Calculated properties

adsorbate-free Ru(0001), surface Ru atom (bonded to 9 Ru, and to F of the adsorbate; level with the adsorbate-free surface's top heavy atom; one of 11 alike) beside the adsorbed product of the step WF4* → WF3* + F* (earlier: WF6 dissociates at its bond to F, then the fragment gives F to the face), adsorbate coverage of 0.99 per nm² by PBEsol ΔSCF on r²SCAN+rVV10 geometries (remark: its lab check passed, but had no case like this; the product may have lower forms) => core-level Ru 3d5/2 binding energy (from the Fermi level, calibrated to one measured line) 279.78 eV, core-level Ru 3d5/2 binding-energy shift (relative to the substrate's own line) -0.21 eV